First-principles data

compound; space group; system; functional; remark; result
SrZr(PO4)2; P-1, No. 2; Ho-for-Sr substitution; r2SCAN with HSE06 band edges; further charges may be stable; "N_unpaired (excluding 4f, q = +1) 0.00; N_unpaired (excluding 4f, q = 0) 1"
CsTbZnSe3; Cmcm, No. 63; Zr-for-Tb substitution; r2SCAN+rVV10 with HSE06 band edges; -; "N_unpaired (excluding 4f, q = +1) 0.00; N_unpaired (excluding 4f, q = 0) 1; N_unpaired (excluding 4f, q = -1) 2"
NaErS2; R-3m; Mg on Er's site; r2SCAN with HSE06 band edges; -; "N_unpaired (excluding 4f, q = +1) 0.00; N_unpaired (excluding 4f, q = 0) 1; N_unpaired (excluding 4f, q = -1) 0.00"
Li2TaNbO6; R3, No. 146; Tm-for-Li substitution, Wyck. 3a, frac. coords. 0 0 0; r2SCAN with HSE06 band edges; further charges may be stable; "N_unpaired (excluding 4f, q = +2) 0.00; N_unpaired (excluding 4f, q = +1) 1"